First-principles data

cubic diamond (carbon), Mg$_\text{C}$–V$_\text{C}$ center, charge -3, spin 1/2, about Ci symmetry, nucleus: C with 4 C at 1.53 to 1.55 Å, 2.43 Å from the atom with the most spin, mean of 2 alike
functional: r²SCAN on HSE06 geometries
remark: in a test radical the isotropic part was over 25% off the all-electron value
isotropic ¹³C hyperfine coupling constant: 12.7 MHz
¹³C anisotropic hyperfine parameter b (A∥ = a + 2b): 1.82 MHz

4H-SiC (P63mc), Ti on Si's site next to interstitial C, 4H polytype, charge +1, spin 1/2, on the quasi-cubic site of Si, about Cs symmetry, nucleus: C with 4 Si at 1.87 to 1.89 Å, 3.05 Å from the atom with the most spin, mean of 2 alike
functional: r²SCAN on HSE06 geometries
remark: this charge is never the stable one; in a test radical the isotropic part was over 25% off the all-electron value
isotropic ¹³C hyperfine coupling constant: 11.8 MHz
¹³C anisotropic hyperfine parameter b (A∥ = a + 2b): 2.02 MHz